First-principles data

## Ag15ZnIn4 in P4/mmm
DFT-r2SCAN results
ε″ (interband, 0.5 eV): 42
ε″ (interband, 0.75 eV): 40
ε″ (interband, 1 eV): 17
ε″ (interband, 1.25 eV): 14
ε″ (interband, 1.5 eV): 14
ε″ (interband, 2 eV): 6.9